crystal, space group, functional, remark, result
Sn₆SiO₈, F4̄3m, DFT-HSE06, -, calculated band gap 2.07 eV
FeAlGe, P4/nmm, vdW-DF3-opt1, -, electronic density of states near the Fermi level (within about 0.4 eV) 0.652 states/eV per atom
Mg₂GeSiP₄, I4̄, DFT-PBEsol, doubtful, static dielectric constant ε_0 11.8
FeRuPt₄, Cmmm, AM05, -, net magnetic moment μ 0.62 Bohr magnetons per atom